Calculated properties

hydroxylated β-Ga2O3(010) (5.8 terminal OH/nm², 5.8 bridging OH/nm²), surface Ga atom (bonded to 5 O; 1.6 Å below the adsorbate-free surface's top heavy atom) beside the adsorbed product of the step O-H* + Si2Cl6 → O-Si(SiCl3)Cl2* + HCl (SiCl3 = trichlorosilyl), surface concentration Γ = 0.73 nm⁻² by PBEsol ΔSCF on r²SCAN+rVV10 geometries (remark: its lab check passed, but had no case like this; its calibration, in a metal, may not carry over; the product may have lower forms) => Ga 2p3/2 binding energy (referenced to the vacuum level of the adsorbate-free surface, calibrated to one measured line) 1122.55 eV